Computed values

Task: estimate the hybrid DFT (HSE06) result for Ca2ZrTeO6 (P21).
Answer: calculated direct band gap 4.31 eV